Simulation summary

According to r2SCAN+rVV10, the reaction O-H* + InMe3 → O-InMe2* + CH4 (first ligand exchange) on GaN(0001) surface with OH on three out of every four top Ga atoms and H2O on the fourth (lateral cell area of 1.05 nm²) (remark: not checked against measurements; the polar slab has an unscreened field) has an energy of reaction from isolated reactants to isolated products, at the best site identified of -2.28 eV. According to rev-vdW-DF2//r2SCAN+rVV10, the etch step (*Si)2SiCl2 + Br(g) → (*Si)SiBrCl2 + *Si• (Br• breaking the Si-Si back bond; once the site has reacted with 1 Cl2) on Si(100) 2×1 with both atoms of every dimer bearing one Cl (A = 1.18 nm² per surface cell) (remark: not checked against measurements; includes the strain of a crowded layer; the path was followed in a higher electronic state; without the halogen atom's spin-orbit coupling) has an E(product) − E(separated reactants) of -1.76 eV. At the r2SCAN+rVV10 level, the etch step (*Ge)GeF3 + F(g) → *Ge• + GeF4(g) (F• breaking the last Ge-Ge back bond; once the site has reacted with 2 F2) on Ge(110), with one F on each top Ge atom (1.36 nm² cell) (remark: not checked against measurements; other bonds change too) shows a reaction energy from the separated reactants to the separated products of -3.17 eV, an energy of the adsorbed products relative to the separated reactants, before desorption of -3.78 eV and a desorption energy of the product molecule of 0.61 eV. According to rev-vdW-DF2, cleavage of SiH2I2* into SiH2I* + I* on a NiSi2(111) slab terminated by Si and pre-covered by 1.7 PF3 per nm² (lateral cell area: 1.15 nm²) (remark: not checked against measurements; an adsorbed state may be short-lived) has a reaction energy relative to isolated adsorbed species, without coadsorbate interactions of -1.25 eV. At the optB88-vdW//rev-vdW-DF2 level, *HCO → *CH + *O over Rh(100) (remark: not checked against measurements) shows a reaction energy relative to isolated adsorbed species, without coadsorbate interactions of -0.15 eV. According to rev-vdW-DF2, SiF2CH3(a) → CH3(a) + SiF2(a), Ti5Si3(0001), Si/Ti termination (remark: not checked against measurements; the program warned about an electronic state) has a reaction energy relative to isolated adsorbed species, without coadsorbate interactions of -0.39 eV. According to optB88-vdW//rev-vdW-DF2, CH3OH* → CH3* + OH* on Ru(0001) precovered with 5.9 O atoms/nm² (lateral cell area: 1.02 nm²) (remark: not checked against measurements) has a reaction energy relative to isolated adsorbed species, without coadsorbate interactions of 0.19 eV. According to rev-vdW-DF2, the surface reaction cyclo[CH2CH2CHCHCH2CHCHCH](ads) → cyclo[CCH2CH2CHCHCHCH2CH](ads) + H(ads) on Ir(100) (remark: not checked against measurements) has a reaction energy relative to isolated adsorbed species, without coadsorbate interactions of -0.13 eV.